Computed values

PBEsol run on intermetallic TiRu₂Al (P4/mmm) finished: density of states within about 0.2 eV of the Fermi level = 0.627 states/eV per atom, mean Fermi velocity = 3.874 10⁵ m/s
PBE run on intermetallic Nb₂W₃ (010) (Fmmm), 9.1 Å slab finished: work function = 4.6 eV
PBEsol run on 4H-SnS2 (P63mc), sheet, 1 layer finished: calculated smallest direct gap = 1.763 eV [experiment: bulk SnS2 (CdI2 type, P-3m1): smallest direct gap 2.88 eV (single crystal, forbidden direct transitions, optical absorption)]
BLYP run on HfGeO4 (Cmmm), (100) surface, 16.5 Å film finished: calculated smallest direct gap = 0.941 eV
HSE06 run on barium strontium titanium oxide (Ba₂SrTi₃O₉) (Amm2), substitutional N impurity at the O site (site 3 of 5), 11.1% N doping finished: calculated gap between filled and empty levels = 1.642 eV, net spin moment of the cell = 1 μB, largest spin moment on one atom = 0.554 μB
PBE run on SnSi₅C₆ (P3m1) finished: shear modulus (Hill average) = 154.4 GPa, Young's modulus (Hill average) = 365.1 GPa, elastic constant C11 = 422.9 GPa, elastic constant C12 = 86.52 GPa
PBE run on Co4Cu3Al7 (P3m1), Cd substituting for Cu (next to 3 Al and 9 Cu), 11.1% Cd finished: mean distance from the doped site to its 12 nearest neighbours = 2.838 Å, change in volume per atom = 2.199 %
r²SCAN+rVV10 run on 2H-tungsten ditelluride, two-dimensional (2D) nanosheet, 4-layer slab finished: electron affinity = 3.8 eV
rVV10 run on ordered W₀.₅Mo₀.₅Te₂ (Pmmn), two-dimensional (2D) nanosheet, layer number N = 1 finished: mean distance to the nearest neighbour = 2.764 Å, height between the outermost atoms = 3.658 Å, lattice constant a = 3.592 Å, lattice constant b = 6.224 Å
HSE06 run on cubic dicalcium germanide finished: calculated widest gap near the Fermi level = 1.071 eV, calculated gap between filled and empty levels = 1.071 eV
PBE run on intermetallic AuAg₆ (112̄0) (R3̄), 7.6 Å slab finished: density of states within about 0.2 eV of the Fermi level = 0.250 states/eV per atom
PBEsol run on AlGaPAs (010) (Pmc2₁), 13.6 Å slab finished: calculated smallest direct gap = 1.171 eV
r2SCAN run on lithium hafnium molybdenum oxide (Li₂HfMoO₆) (R3), substitutional Nb impurity at the Mo site, 1 of 4 replaced (remark: doubtful: it includes the strain energy of another functional's geometry) finished: substitution energy = 0.3 eV
HSE06 run on ordered Ge₀.₁₂₅Si₀.₈₇₅ (P3m1) finished: calculated widest gap near the Fermi level = 0.972 eV, calculated gap between filled and empty levels = 0.972 eV
r2SCAN run on LuSH (P4/nmm), neutral vacancy on the S sublattice, periodic cell with 24 atoms (remark: doubtful) finished: net spin moment of the cell = 0.148 μB, largest spin moment on one atom = 0.004 μB
PBE run on SiGe (P-3m1), (11-20) surface, 7.9 Å film, hydrogen-capped finished: ionization potential = 4.8 eV